compound  symmetry  case  functional  remark  formation energy [eV]
Ti2Cu3Al3  Pmmm  neutral Cu-on-Ti antisite, 32-atom cell, from the pure elements  AM05  doubtful: it includes the strain energy of another functional's geometry  0.99
NiPt₆Co₂  #69  neutral platinum vacancy (V_Pt) (next to 3 Co, 1 Ni and 8 Pt), 27-atom host supercell, chemical potentials taken from the elemental phases  r²SCAN  -  1.55
Al₅GaAs₅Sb  #156  neutral arsenic-on-aluminum antisite defect (As_Al) (site 1 of 5), 48-atom host supercell, chemical potentials taken from the elemental phases  LDA  doubtful: it includes the strain energy of another functional's geometry  2.12
CdHgZn2Se4  Pm  neutral Se vacancy (next to 2 Cd, 1 Hg and 1 Zn), 32-atom cell, from the pure elements  AM05  doubtful: it includes the strain energy of another functional's geometry  1.53
Y₈CSe₃S₄  #166  neutral interstitial yttrium (Yᵢ), 32-atom host supercell, chemical potentials taken from the elemental phases  rSCAN  doubtful: it includes the strain energy of another functional's geometry  4.98
ordered PtSe₁.₅Te₀.₅  -  neutral tellurium-on-selenium antisite defect (Te_Se) (site 3 of 3) in a sheet, 24-atom host supercell, chemical potentials taken from the elemental phases  r²SCAN+D3(BJ)  -  0.04
CoY₇I₁₂  #148  neutral iodine vacancy (V_I) (site 1 of 2), 40-atom host supercell, chemical potentials taken from the elemental phases  r²SCAN+rVV10  doubtful: it includes the strain energy of another functional's geometry  3.94
RbCsTe₃  #9  neutral cesium-on-rubidium antisite defect (Cs_Rb), 30-atom host supercell, chemical potentials taken from the elemental phases  PBEsol  -  -0.11
VSiC2  P3m1  neutral V interstitial, 48-atom cell, from the pure elements  HSE06  doubtful: it includes the strain energy of another functional's geometry  0.59
AgAl  C2/m  neutral O interstitial, 24-atom cell, Ag-rich  MACE-MPA-0 (machine-learned potential)  -  -4.30
ordered In₀.₂Al₀.₈As₀.₆Sb₀.₄  #8  neutral antimony vacancy (V_Sb) (site 2 of 2), 30-atom host supercell, chemical potentials taken from the elemental phases  MACE-MPA-0 (machine-learned potential)  -  2.27
Al₄GaInSb₆  #1  neutral antimony vacancy (V_Sb) (site 5 of 6), 24-atom host supercell, chemical potentials taken from the elemental phases  vdW-DF-cx  doubtful: it includes the strain energy of another functional's geometry  2.63
ordered Zr₀.₂₅Ti₀.₇₅Sb₀.₅P₀.₅  #156  neutral titanium vacancy (V_Ti) (site 2 of 3), 32-atom host supercell, chemical potentials taken from the elemental phases  MS-PBEl  doubtful: it includes the strain energy of another functional's geometry  3.01
SnAlAu₂Ba  #129  neutral tin-on-gold antisite defect (Sn_Au) (4-fold site), 30-atom host supercell, chemical potentials taken from the elemental phases  r²SCAN  -  0.55
Hg₅CdS₆  #1  neutral mercury-on-sulfur antisite defect (Hg_S) (next to 2 Hg), 24-atom host supercell, chemical potentials taken from the elemental phases  MACE-MPA-0+D3(BJ) (machine-learned potential)  -  1.29
BiBaSe₃  #2  neutral selenium-on-bismuth antisite defect (Se_Bi), 30-atom host supercell, chemical potentials taken from the elemental phases  SCAN+rVV10  doubtful: it includes the strain energy of another functional's geometry  1.62